Simulation summary

We ran DD-r2SCAN on Ir on Hf's site in monoclinic HfO2 (P21/c) (net spin 1 μB at charge -4 and 0 μB at charge -5, in a metastable form at charge -4) (remark: it has rearranged away from the named sites; one charge is never the lowest (negative U); an unsure charge correction; such values missed their lab check) and found that its vertical emission energy for radiative electron capture at charge state -4 is 0.43 eV and its E_opt (vertical), electron photoionization to the conduction band from charge -5 is 2.71 eV.